Q: What does r2SCAN+rVV10 with HSE06 band edges give for the CaMg2Sb2(0001) (P-3m1)/SrCaSn(100) (Pnma) heterointerface?
A: The valence band lineup (CaMg2Sb2 measured from SrCaSn) is -0.70 eV and the conduction band lineup (CaMg2Sb2 measured from SrCaSn) is -0.15 eV.

Q: What does r2SCAN+rVV10 give for CuAl2(211) (I4/mcm) on a ScAl3N4(010) (Cm) [wurtzite (11-20)] substrate?
A: The shortest film–substrate distance is 1.84 angstrom and the interface dipole barrier is 1.23 eV.

Q: What does r2SCAN+rVV10 with HSE06 band edges give for the Rb2P3(001) (Fmmm)/InSb(100) (F-43m) heterointerface?
A: The valence band lineup (Rb2P3 measured from InSb) is -0.40 eV and the conduction band lineup (Rb2P3 measured from InSb) is 0.87 eV.

Task: estimate the r2SCAN+rVV10 with HSE06 band edges result for the CaGeN2(110) (I-42d)/TeO2(110) (P41212) heterointerface.
Answer: valence band lineup (CaGeN2 measured from TeO2) 1.59 eV and conduction band lineup (CaGeN2 measured from TeO2) 1.47 eV